Computed values

At the optB88-vdW//rev-vdW-DF2 level, the reaction SiH3N(CH3)2* → N(CH3)2* + SiH3* on Mo(111) (remark: the same calculation in rev-vdW-DF2 missed its lab check; it probably has a faster way to split; no saddle was found on the path) shows a barrier along the proposed path, relative to the adsorbed reactant of 0.42 eV and a highest energy on the proposed pathway, relative to the vapor-phase reactant of -1.82 eV.